[r2SCAN meta-GGA] Ge1 Hf3 Sn2 in P3m1, trigonal: energy of formation = 0.42 eV/atom